{"compound": "otherwise clean Si(001)-2×1, with its top two layers of Ge", "system": "reaction Cl* + H* → HCl(g) (recombinative desorption) at the two atoms of one dimer (Ge-Cl and Ge-H), 2.36 nm² cell", "method": "r2SCAN+rVV10", "Cl-H distance at the transition state (a bond that the reaction forms) [Å]": 1.47, "Ge-H distance at the transition state (a bond that the reaction breaks) [Å]": 1.98, "Ge-Cl distance at the transition state (a bond that the reaction breaks) [Å]": 2.57, "lower bound on the transition state's imaginary frequency [cm-1]": 266}